Computed values

Task: estimate the TM result for the (101) surface of PdAuAl4 in P4/mmm (6.9 Å film).
Answer: density of states within about 0.2 eV of the Fermi energy 0.556 states/eV per atom